Simulation summary

At the PBEsol level, Sc5Hf3C8 (No. 166) shows a density of states N(E) averaged over approximately EF ± 0.4 eV of 0.517 states/eV per atom.
At the PBE0 level, Pb2Y2ZnW2O12 (R-3) (+1% biaxial strain in the (0001) plane, other dimensions held) shows a calculated minimum direct energy gap of 4.528 eV.
According to r2SCAN+D3(BJ), MnFeSe2 (P-4m2) (-1.5% uniaxial strain along [001]) has a net magnetic moment μ of 1.01 μ_B/atom.
According to PBEsol, CrPd2Ag (No. 123) has an incompressibility of 161 GPa.
At the GW (G₀W₀@r2SCAN) level, MgZn3SeTe3 (No. 160) (on the lattice of MgCd3SeTe3) shows a calculated energy gap of 1.95 eV.
At the vdW-DF-cx level, Ca2W2N5 (No. 12) shows a density of states N(E) averaged over approximately EF ± 0.2 eV of 0.184 states/eV per atom.
At the r2SCAN level, InGa5Al2P2As6 (No. 42) shows an a-axis lattice constant of 8.021 Å, a lattice parameter b of 8.022 Å, a cell length c of 22.67 Å, a mass per unit volume of 4.686 g/cm³, a ⟨dNN⟩ of 2.438 Å and a distance from gallium to the closest atom in its first coordination shell of 2.406 Å.
According to PET-OMat-S (machine-learned potential), CoCuAl2 (I4/mmm) has a G_Hill of 66.62 GPa, a Young's modulus (Voigt–Reuss–Hill average) of 173.2 GPa, an elastic stiffness constant C11 of 260.5 GPa, an elastic stiffness constant C12 of 54.70 GPa, an elastic stiffness constant C13 of 122.1 GPa and an elastic stiffness constant C33 of 180.0 GPa.
According to PBEsol, Ba3HfSnO7 (No. 107) has a volume of 15.4 Å³/atom.
According to HSE06, CoNi2In3 (No. 164) has a density of states N(E) averaged over approximately EF ± 0.2 eV of 0.233 states/eV per atom, a spin polarization around the Fermi energy of -9.62 % and a maximum spin magnetic moment on a single atom of 1.834 μB.
At the r2SCAN level, Al4NP2As (No. 156) shows a mass per unit volume of 2.934 g/cm³, a ⟨dNN⟩ of 2.201 Å, an a-axis lattice constant of 3.723 Å, a cell length c of 24.40 Å and a mean first-shell distance ⟨R⟩ for the Al site of 2.280 Å.
According to r2SCAN+D3(BJ), CI4 (No. 121) (-1.6% uniaxial strain along [110]) has a volume of 37.0 Å³/atom.
According to MN15-L, LiAgC2 (No. 187) (-3% biaxial strain in the (0001) plane) has a harmonic mean of the directional hole effective masses of 1.216 m_0.
At the r2SCAN+SOC level, ZrTi2MoZn2 (No. 65) (+3% uniaxial strain along [001], other dimensions held) shows a density of states N(E) averaged over approximately EF ± 0.2 eV of 0.892 states/eV per atom, an E_strain of 8.362 meV/atom and a uniaxial tensile stress (negative in compression) of 5.094 GPa.
At the HSE06 level, TaW6Cu (No. 123) (remark: without LO-TO splitting) shows a top zone-centre optical mode of 225 cm^-1.
At the PBEsol level, In3GaBSb5 (No. 160) (-3% uniaxial strain along [0001]) shows a volume of 29.6 Å³/atom.